NbVCu in P21/m was studied in DFT (r2SCAN), where its ⟨V$_{Bader}$⟩(Nb) equals 15.9 Å3, its ⟨V$_{Bader}$⟩(V) equals 13.0 Å3 and its ⟨V$_{Bader}$⟩(Cu) equals 14.2 Å3. Within r2SCAN + spin-orbit coupling, C$_{2}$H$_{3}$CuN$_{4}$S in P2$_{1}$/c is found to have an energy separation of the spin-split valence bands of 0.00 meV, a valence-band linear Rashba/Dresselhaus spin-splitting coefficient of 0.00 eV Å, a magnitude of the conduction-band spin splitting of 0.00 meV and a conduction-band spin-splitting coefficient α of 0.00 eV Å. Within DFT (r2SCAN), Rh$_{4}$AlSi$_{3}$ in R3 is found to have a mean net atomic charge of Rh from Bader analysis of -1.05 e, a mean net atomic charge of Al from Bader analysis of 2.14 e and a mean net atomic charge of Si from Bader analysis of 0.69 e. Pd$_{6}$AgAu$_{2}$ in C2/m was studied in DFT (r2SCAN), where its interband ε$_{2}$ at 0.5 eV equals 106, its interband ε$_{2}$ at 0.75 eV equals 52, its interband ε$_{2}$ at 1 eV equals 37, its interband ε$_{2}$ at 1.25 eV equals 29, its interband ε$_{2}$ at 1.5 eV equals 23 and its interband ε$_{2}$ at 2 eV equals 17. Within DFT (r2SCAN), La2MgPd3P4 in P-4m2 is found to have a ħω_p (intraband, unscreened) of 2.81 eV, a minimum unscreened plasma energy over polarizations of 2.16 eV, a first (lowest) plasmon energy of 16.01 eV, an opaque-surface solar absorptance α$_{sol}$ of 52 %, a visible light transmission (VLT) through a 10 nm film of 31 % and a hyperbolic window width of 0.00 eV. Within DFT (r2SCAN), Sc$_{2}$HfZnN in P4/mmm is found to have a cell volume per atom of 16.7 Å³ per atom. CaRu$_{2}$Ga$_{3}$ in Cmcm was studied in DFT (r2SCAN), where its Ca-3d N(E$_{F}$) per eV per Ca atom equals 0.23, its Ru-4d N(E$_{F}$) per eV per Ru atom equals 0.80, its Ga-4s N(E$_{F}$) per eV per Ga atom equals 0.020 and its Ga-4p N(E$_{F}$) per eV per Ga atom equals 0.23. Within DFT (r2SCAN), ZrSb in Cmcm is found to have a density of states at the Fermi level of 0.63 per eV per atom. PtCuZn4 in C2/m was studied in DFT (r2SCAN), where its CIELAB lightness L* equals 83, its CIELAB a* equals 1, its CIELAB b* equals 6 and its C* value in CIELAB color space equals 6. MgPt$_{2}$RhO$_{6}$ in Cmmm was studied in DFT (r2SCAN), where its E$_{coh}$ with spin-orbit coupling equals 4.59 eV atom⁻¹. CaLa2NbO6 in R-3 was studied in DFT (r2SCAN), where its hole eff. mass (ab plane) equals 10 mₑ and its c-axis hole effective mass equals 1.8 mₑ. C$_{8}$H$_{10}$Li$_{4}$O$_{13}$ in C222$_{1}$ was studied in r2SCAN+rVV10, where its mean net atomic charge of Li from Bader analysis equals 0.91 e, its mean net atomic charge of H from Bader analysis equals 0.42 e, its mean net atomic charge of C from Bader analysis equals 1.13 e and its mean net atomic charge of O from Bader analysis equals -1.29 e. Within hybrid DFT (HSE06), BaHo$_{2}$NiO$_{5}$ in Immm (remark: 4f levels left out) is found to have a theoretical smallest valence-to-conduction band separation at the same k-point of 3.88 eV. Within DFT (r2SCAN), YScZnAl in F$\bar{4}$3m is found to have a dip position in the reflection spectrum of 470 nm and a R at the reflectance dip of 50 %. Within DFT (r2SCAN), Y2Cu3Zn4 in Fmmm is found to have a ⟨V$_{Bader}$⟩(Y) of 15.6 Å3, a ⟨V$_{Bader}$⟩(Cu) of 15.3 Å3 and a ⟨V$_{Bader}$⟩(Zn) of 17.9 Å3. Within r2SCAN+rVV10, NbS$_{3}$-I in P$\bar{1}$ is found to have a slope of E$_{g}$ versus pressure of -59.8 meV/GPa, a theoretical band gap volume deformation potential of 2.36 eV, a theoretical direct band gap deformation potential ∂E$_{g}$,dir/∂ln V of 1.87 eV and a bulk modulus −V(∂P/∂V) of 39.4 GPa. Within DFT (r2SCAN), PbCrSeO$_{6}$ in C2 is found to have a selenium electric field gradient (V$_{zz}$) of 5.90 ×10²¹ V/m² and an EFG asymmetry parameter η at the Se site of 0.15. Na$_{3}$Tl$_{3}$CrBr$_{8}$ in C2/m was studied in r2SCAN+U+rVV10, where its Tl 6s PDOS per atom integrated over occupied states equals 1.9, its mean energy of the filled thallium 6s states measured from the valence band edge equals -4.54 eV, its Tl 6p PDOS per atom integrated over occupied states equals 0.8, its Cr 3d PDOS per atom integrated over occupied states equals 4.6, its mean energy of the filled chromium 3d states measured from the valence band edge equals -1.86 eV and its Br 4p PDOS per atom integrated over occupied states equals 5.5. Within r2SCAN shifted to the HSE06 gap, TbAgCr2O8 in I-4m2 is found to have a zero-frequency electronic refractive index of 2.28, an ε$_{∞}$ of 5.22, a RI at 589 nm of 2.45, a long-wavelength birefringence of 0.104, a refractive-index anisotropy at 589 nm of 0.119 and a lowest photon energy with direct absorption coefficient α$_{dir}$ ≥ 1 μm⁻¹ of 2.81 eV. Within r2SCAN+rVV10, Li$_{3}$Ba$_{2}$CdBi$_{4}$ in P$\bar{4}$m2 is found to have a real part of the dielectric constant at a wavelength of 633 nm of 9.0 and an imaginary part of the dielectric function at 633 nm of 7.3. Within r2SCAN+rVV10, La2YZrO in P4/mmm is found to have a plasma energy of 3.05 eV, a root mean square (RMS) electron velocity on the Fermi surface of 3.63 ×10⁵ m/s, a ρ$_{0}$ × λ of 21.6 ×10⁻¹⁶ Ω m², a ħω_p,min of 2.98 eV, a ħω_p (max) of 3.19 eV and a ρλ product along the best axis of 20.7 ×10⁻¹⁶ Ω m². Ba$_{3}$MgRhO$_{6}$ in R$\bar{3}$c was studied in DFT (r2SCAN), where its slope of E$_{g}$ versus pressure equals -9.5 meV/GPa, its theoretical band gap volume deformation potential equals 1.02 eV, its theoretical direct band gap deformation potential ∂E$_{g}$,dir/∂ln V equals 0.50 eV, its d ln M/d ln V equals 0.13 and its bulk modulus −V(∂P/∂V) equals 108 GPa. ScRu$_{6}$Al$_{5}$ in Immm was studied in DFT (r2SCAN), where its cell volume per atom equals 13.8 Å³ per atom. ordered Hf$_{2}$In$_{0.5}$Ga$_{0.5}$C in P$\bar{6}$m2 was studied in DFT (r2SCAN), where its ⟨ε$_{2}$^inter⟩ (800–2500 nm) equals 20.